isolated neutral Si–Ti atom pair, lowest electronic state found, unrestricted calculation | scalar-relativistic PBE0 (remark: unlike r2SCAN's) | N↑ − N↓ at 0.3 Å separation: 4 | N↑ − N↓ at 0.8 Å separation: 6
isolated neutral Ar–Te atom pair, lowest electronic state found, unrestricted calculation | scalar-relativistic r²SCAN | N↑ − N↓ at 3.25 Å separation: 2 | N↑ − N↓ at 3.5 Å separation: 2
an isolated pair of neutral Na and Os atoms, lowest electronic state found, spin-unrestricted | scalar-relativistic ωB97M-V (remark: unlike r2SCAN's) | N↑ − N↓ at 0.6 Å separation: 1 | N↑ − N↓ at 0.9 Å separation: 1
a free neutral In atom, lowest spin-unrestricted state found | scalar-relativistic r²SCAN | net number of unpaired spins: 1 | highest occupied orbital energy: -3.06 eV
isolated neutral Pd–Te atom pair, lowest electronic state found, unrestricted calculation | scalar-relativistic Hartree-Fock (remark: unlike r2SCAN's) | N↑ − N↓ at 0.35 Å separation: 4 | N↑ − N↓ at 0.5 Å separation: 2 | N↑ − N↓ at 0.7 Å separation: 2
isolated neutral C–Na atom pair, lowest electronic state found, unrestricted calculation | scalar-relativistic r²SCAN | N↑ − N↓ at 1.3 Å separation: 1 | N↑ − N↓ at 1.4 Å separation: 3 | N↑ − N↓ at 1.5 Å separation: 3 | N↑ − N↓ at 1.6 Å separation: 3 | N↑ − N↓ at 1.8 Å separation: 3 | N↑ − N↓ at 2 Å separation: 3
isolated neutral Al–As atom pair, lowest electronic state found, unrestricted calculation | scalar-relativistic r²SCAN | N↑ − N↓ at 1.1 Å separation: 0.00 | N↑ − N↓ at 1.2 Å separation: 0.00 | N↑ − N↓ at 1.3 Å separation: 0.00 | N↑ − N↓ at 1.4 Å separation: 0.00 | N↑ − N↓ at 1.5 Å separation: 0.00 | N↑ − N↓ at 1.6 Å separation: 0.00
isolated neutral Ta–Au atom pair, lowest electronic state found, unrestricted calculation | scalar-relativistic ωB97M-V (remark: unlike r2SCAN's) | N↑ − N↓ at 0.6 Å separation: 0.00 | N↑ − N↓ at 1.6 Å separation: 2 | N↑ − N↓ at 1.8 Å separation: 2 | N↑ − N↓ at 2 Å separation: 2 | N↑ − N↓ at 2.2 Å separation: 2
isolated neutral Br–La atom pair, lowest electronic state found, unrestricted calculation | scalar-relativistic CCSD(T) (remark: unlike r2SCAN's) | N↑ − N↓ at 0.45 Å separation: 0.00 | N↑ − N↓ at 1.3 Å separation: 2 | N↑ − N↓ at 1.6 Å separation: 0.00 | N↑ − N↓ at 1.8 Å separation: 0.00 | N↑ − N↓ at 2 Å separation: 0.00 | N↑ − N↓ at 2.2 Å separation: 0.00
isolated neutral Ru–Bi atom pair, lowest electronic state found, unrestricted calculation | scalar-relativistic MP2 (remark: less sure, as one determinant describes the pair poorly; unlike r2SCAN's) | N↑ − N↓ at 1.3 Å separation: 1
an isolated pair of neutral Cr and Ag atoms, lowest electronic state found, spin-unrestricted | scalar-relativistic MP2 (remark: unlike r2SCAN's) | N↑ − N↓ at 1.1 Å separation: 1 | N↑ − N↓ at 1.2 Å separation: 1 | N↑ − N↓ at 1.3 Å separation: 1
isolated neutral S–Fe atom pair, lowest electronic state found, unrestricted calculation | scalar-relativistic r²SCAN | N↑ − N↓ at 1.1 Å separation: 4 | N↑ − N↓ at 1.2 Å separation: 4 | N↑ − N↓ at 1.3 Å separation: 4 | N↑ − N↓ at 1.4 Å separation: 4 | N↑ − N↓ at 1.5 Å separation: 4 | N↑ − N↓ at 1.6 Å separation: 4